We ran r2SCAN+rVV10 on an Al atom (bonded to 3 C, and to N of the surface) of intact adsorbed AlMe3 on β-Si3N4(10-10) with 4.5 NH2 and 4.5 NH per nm² (coverage 0.76 per nm²) and found that its length of the shortest aluminum–carbon bond is 1.98 Å, its largest bonded Al–C distance is 2.01 Å, its aluminum–nitrogen bond distance to the surface is 2.03 Å and its vertical distance above the highest heavy atom of the adsorbate-free surface is 1.3 Å.